| compound | symmetry | case | method | remark | density of states within about 0.2 eV of the Fermi level [states/eV per atom] | mean Fermi velocity [10⁵ m/s] | spin polarisation near the Fermi level [%] | largest spin moment on one atom [μB] | lab value |
|---|---|---|---|---|---|---|---|---|---|
| PtMn | P4/mmm | +1% biaxial strain in the (110) plane | r²SCAN | not the ground state | 0.266 | 9.206 | -8.85 | 4.024 | unstrained PtMn (P4/mmm): ordered moment 4.3 μB (for Mn, neutron diffraction) |